formula	symmetry	system	theory	mean transverse strain [%]
trigonal Be<sub>2</sub>MgP<sub>2</sub>	No. 164	[11-20] axis strained uniaxially by -1.6%	DFT-LDA	0.304
trigonal AlInAsSb	No. 156	[11-20] axis strained uniaxially by -0.5%	GGA-PBEsol	0.135